First-principles data

formula & space group & system & method & electrons' conductivity mass on HSE06's bands [mₑ] \\
\hline
InAlSb2 & I-42d & carriers: electrons & a thermal average over PBEsol's bands (fitted to HSE06's, with spin-orbit coupling) & 0.080 \\
trigonal BaMg2BiSb & P3m1, No. 156 & carriers: electrons & a thermal average over PBEsol's bands (fitted to HSE06's, with spin-orbit coupling) & 0.354 \\
orthorhombic MgB4 (magnesium tetraboride) & Pnma, No. 62 & - & a thermal average over PBEsol's bands (fitted to HSE06's) & 0.520 \\
rhombohedral NaHoTe2 & R-3m, No. 166 & carriers: electrons & a thermal average over PBEsol's bands (fitted to HSE06's) & 0.443 \\
cubic NbFeSb (niobium iron antimonide) & F-43m, No. 216 & carriers: electrons & a thermal average over PBEsol's bands (fitted to HSE06's) & 0.335 \\
MgSnN2 & I-42d & - & a thermal average over PBEsol's bands (fitted to HSE06's) & 0.200 \\
stannite CuZn2GaSe4 & - & carriers: electrons & a thermal average over PBEsol's bands (fitted to HSE06's) & 0.137 \\
rhombohedral SnSe2 (tin(IV) selenide) & R-3m, No. 166 & carriers: electrons & a thermal average over PBEsol's bands (fitted to HSE06's) & 0.333 \\